Calculated properties

| compound | case | functional | remark | activation energy of non-dissociative desorption at 250 °C (Arrhenius) [eV] | log10 of the rate constant for non-dissociative desorption in s⁻¹ at 150 °C | log10 of the rate constant for non-dissociative desorption in s⁻¹ at 250 °C | log10 of the rate constant for non-dissociative desorption in s⁻¹ at 350 °C |
|---|---|---|---|---|---|---|---|
| amorphous SiO2 surface with an OH density of 4.1 nm⁻² | HfCl4 adsorbed on a full inhibitor layer of bis(dimethylamino)dimethylsilane (bound by SiMe2(NMe2)2 + H* → SiC4H12N* + C2H7N; 2.1 per nm²), 1.45 nm² cell | transition-state theory on optB88-vdW//r2SCAN+rVV10 | not checked against measurements; one patch of a glass that a learned potential made; the slab has a lower form; with estimated vibrations | 1.00 | 6.0 | 8.3 | 9.9 |